Computed values

Task: estimate the HSE06 on r2SCAN geometries result for an O atom (of a hydroxyl; neighbours Ga at 1.95 Å (which has 4 O), Ga at 2.17 Å (5 O), Zn at 2.20 Å (5 O); H at 0.976 Å; 0.98 Å from the defect) at interstitial H (charge +1; as a hydroxyl; nearest metals Ga at 2.4 Å, Ga at 2.6 Å, Zn at 2.6 Å, Zn at 2.9 Å and Ga at 3.0 Å) in amorphous InGaZnO4 with a low mass density of 5.53 g cm⁻³ (remark: such values missed their lab check; a learned potential made the glass; the sign means little, as η is near 1).
Answer: C_Q (e²qQ/h) of ¹⁷O -6.01 MHz and η_Q 1

Task: estimate the DFT-r2SCAN result for an O atom (bonded to 2 Ga and 1 Zn; 3.43 Å from the defect) at an O vacancy holding one H (charge +1; as H on metal; the missing O was bonded to 1 Ga and 3 Zn; nearest metals Zn at 1.7 Å, Zn at 1.9 Å, Zn at 2.2 Å, Ga at 2.9 Å and Zn at 2.9 Å) in amorphous In-Ga-Zn oxide (In:Ga:Zn = 1:3:6) (remark: such values missed their lab check; a learned potential made the glass).
Answer: C_Q (e²qQ/h) of ¹⁷O 4.48 MHz and η_Q 0.21